At the r²SCAN level, Ti2TaAlC2 [P63/mmc, #194] shows a hyperbolic bandwidth of 0.00 eV, a chroma C* of 0.0, a CIE L* of 75, an a* value of 0.00, a CIE b* of 0.0 and a lowest plasma energy ħω_p over all polarisations of 3.04 eV.
At the r²SCAN level, SmPtGe2 [Immm, #71] shows a hyperbolic bandwidth of 0.00 eV, a chroma C* of 1, a CIE L* of 75, an a* value of -1, a CIE b* of 1 and a lowest plasma energy ħω_p over all polarisations of 2.52 eV.
At the r²SCAN level, K2Ag5In4 [Fmmm, #69] shows a hyperbolic bandwidth of 0.00 eV, a chroma C* of 0.0, a CIE L* of 83, an a* value of 0.00, a CIE b* of 0.0 and a lowest plasma energy ħω_p over all polarisations of 3.65 eV.
At the r²SCAN level, Sr5Ir6O18 [Im-3, #204] shows a hyperbolic bandwidth of 0.00 eV, a chroma C* of 13, a CIE L* of 48, an a* value of -6, a CIE b* of -11 and a lowest plasma energy ħω_p over all polarisations of 0.84 eV.
According to r²SCAN, La2Cu2Sn [Cmmm, #65] has a hyperbolic bandwidth of 0.00 eV, a chroma C* of 2, a CIE L* of 76, an a* value of 0.00, a CIE b* of -2 and a lowest plasma energy ħω_p over all polarisations of 2.94 eV.
According to r²SCAN, Nd2Zn6Ge3 [P-62m, #189] has a hyperbolic bandwidth of 0.00 eV, a chroma C* of 2, a CIE L* of 82, an a* value of -2, a CIE b* of 0.0 and a lowest plasma energy ħω_p over all polarisations of 1.69 eV.
According to r²SCAN, RuSn2 [I4/mcm, #140] has a hyperbolic bandwidth of 0.11 eV, a chroma C* of 3, a CIE L* of 69, an a* value of 2, a CIE b* of -2 and a lowest plasma energy ħω_p over all polarisations of 4.67 eV.
According to r²SCAN+D4, 1T-TiSe2 has a hyperbolic bandwidth of 0.00 eV, a chroma C* of 18, a CIE L* of 66, an a* value of 15, a CIE b* of 10 and a lowest plasma energy ħω_p over all polarisations of 0.53 eV.
At the r²SCAN level, LaPd6Cu6 [Immm, #71] shows a hyperbolic bandwidth of 0.00 eV, a chroma C* of 3, a CIE L* of 79, an a* value of 2, a CIE b* of 2 and a lowest plasma energy ħω_p over all polarisations of 3.64 eV.
According to r²SCAN, Hf2Si [I4/mcm, #140] has a hyperbolic bandwidth of 0.00 eV, a chroma C* of 3, a CIE L* of 75, an a* value of 0.00, a CIE b* of 3 and a lowest plasma energy ħω_p over all polarisations of 2.79 eV.
According to r²SCAN, ErZn2 [Imma, #74] has a hyperbolic bandwidth of 0.00 eV, a chroma C* of 11, a CIE L* of 78.5, an a* value of 1, a CIE b* of 11 and a lowest plasma energy ħω_p over all polarisations of 3.90 eV.
According to r²SCAN, AgBiTe2 [R-3m, #166] has a hyperbolic bandwidth of 0.00 eV, a chroma C* of 2, a CIE L* of 90, an a* value of -1, a CIE b* of -1 and a flat-surface solar absorptance of 33 %.
According to r²SCAN+rVV10, MgNiIn4 [P4/mmm] has a hyperbolic bandwidth of 0.00 eV, a chroma C* of 1, a CIE L* of 87, an a* value of 0.00, a CIE b* of -1 and a lowest plasma energy ħω_p over all polarisations of 5.63 eV.
According to r²SCAN, Y4ZrRh5 [P4/mmm, #123] has a hyperbolic bandwidth of 0.00 eV, a chroma C* of 12, a CIE L* of 71, an a* value of 6, a CIE b* of 11 and a lowest plasma energy ħω_p over all polarisations of 3.72 eV.
At the r²SCAN level, α-WB shows a hyperbolic bandwidth of 0.00 eV, a chroma C* of 2, a CIE L* of 83.3, an a* value of -2, a CIE b* of 0.0 and a lowest plasma energy ħω_p over all polarisations of 4.94 eV.
At the r²SCAN level, Nb4NiSi [P4/mcc] shows a hyperbolic bandwidth of 0.00 eV, a chroma C* of 5, a CIE L* of 82, an a* value of -2, a CIE b* of 5 and a lowest plasma energy ħω_p over all polarisations of 2.26 eV.
According to r²SCAN, ScFeAl [Amm2, #38] has a hyperbolic bandwidth of 0.00 eV, a chroma C* of 6, a CIE L* of 79, an a* value of 0.00, a CIE b* of 6 and a lowest plasma energy ħω_p over all polarisations of 2.18 eV.
At the r²SCAN level, Sc2CBi [P63/mmc, #194] shows a hyperbolic bandwidth of 0.29 eV, a chroma C* of 2, a CIE L* of 76.2, an a* value of -1, a CIE b* of 2 and a lowest plasma energy ħω_p over all polarisations of 1.32 eV.
According to r²SCAN, Sc7Ni2Te2 [Imm2, #44] has a hyperbolic bandwidth of 0.00 eV, a chroma C* of 1, a CIE L* of 70, an a* value of 1, a CIE b* of 0.0 and a lowest plasma energy ħω_p over all polarisations of 0.76 eV.
At the r²SCAN level, Cr5Se8 [C2/m, #12] shows a hyperbolic bandwidth of 0.00 eV, a chroma C* of 3, a CIE L* of 65, an a* value of 1, a CIE b* of -3 and a lowest plasma energy ħω_p over all polarisations of 1.69 eV.
According to r²SCAN, NpSb [P4/mmm, #123] has a hyperbolic bandwidth of 0.00 eV, a chroma C* of 1, a CIE L* of 74, an a* value of -1, a CIE b* of 0.0 and a lowest plasma energy ħω_p over all polarisations of 2.92 eV.
At the r²SCAN level, HoNiO3 [Pnma, #62] shows a hyperbolic bandwidth of 0.00 eV, a chroma C* of 4, a CIE L* of 56, an a* value of -3, a CIE b* of 3 and a lowest plasma energy ħω_p over all polarisations of 2.21 eV.
According to r²SCAN, Zr4Zn2O [C2/m] has a hyperbolic bandwidth of 0.00 eV, a chroma C* of 4, a CIE L* of 77.2, an a* value of -1, a CIE b* of 4 and a lowest plasma energy ħω_p over all polarisations of 2.44 eV.
At the r²SCAN level, Zr4AlC3 [P63/mmc, #194] shows a hyperbolic bandwidth of 0.00 eV, a chroma C* of 3, a CIE L* of 74, an a* value of 3, a CIE b* of 2 and a lowest plasma energy ħω_p over all polarisations of 1.62 eV.
According to r²SCAN, Ca4In3Ge4 [C2/m, #12] has a hyperbolic bandwidth of 0.00 eV, a chroma C* of 3, a CIE L* of 77.7, an a* value of 1, a CIE b* of -2 and a lowest plasma energy ħω_p over all polarisations of 2.38 eV.
According to r²SCAN, C14 TiZn2 has a hyperbolic bandwidth of 0.00 eV, a chroma C* of 4, a CIE L* of 78, an a* value of 0.00, a CIE b* of 4 and a lowest plasma energy ħω_p over all polarisations of 3.33 eV.
According to r²SCAN, CsCl-type ZrCo has a hyperbolic bandwidth of 0.00 eV, a chroma C* of 5, a CIE L* of 73.2, an a* value of 1, a CIE b* of -5 and a lowest plasma energy ħω_p over all polarisations of 5.13 eV.
At the r²SCAN level, Y4CoCu3 [Pmm2, #25] shows a hyperbolic bandwidth of 0.00 eV, a chroma C* of 8, a CIE L* of 80, an a* value of -1, a CIE b* of 7 and a lowest plasma energy ħω_p over all polarisations of 2.23 eV.
At the r²SCAN+rVV10 level, Co8Pt3 [C2/m, #12] shows a hyperbolic bandwidth of 0.00 eV, a chroma C* of 2, a CIE L* of 83, an a* value of 2, a CIE b* of -1 and a lowest plasma energy ħω_p over all polarisations of 5.15 eV.
At the r²SCAN level, Co2ZnSi [P4/mmm, #123] shows a hyperbolic bandwidth of 0.00 eV, a chroma C* of 6, a CIE L* of 77, an a* value of 2, a CIE b* of 6 and a lowest plasma energy ħω_p over all polarisations of 4.19 eV.
At the r²SCAN level, B2 FeCo [Pm-3m, #221] shows a hyperbolic bandwidth of 0.00 eV, a chroma C* of 2, a CIE L* of 76, an a* value of 2, a CIE b* of 1 and a lowest plasma energy ħω_p over all polarisations of 7.16 eV.
According to r²SCAN, La4Cu2O [I4/mmm, #139] has a hyperbolic bandwidth of 0.00 eV, a chroma C* of 7, a CIE L* of 79, an a* value of -3, a CIE b* of 6 and a lowest plasma energy ħω_p over all polarisations of 1.55 eV.